crystal & symmetry & case & functional & mean atomic volume [Å³ per atom] \\
\hline
Al$_2$InSb$_3$ & P3m1 & pressure: 4.5 GPa & LDA & 28.0 \\
SnCo$_4$Mn$_2$Sb & R-3m & - & rVV10 & 13.7 \\
YLu2ScO6 & R3 & +0.5% biaxial strain in the (11-20) plane & r2SCAN & 14.4 \\
HfTi4Fe24 & I-43m & - & PBE & 12.3 \\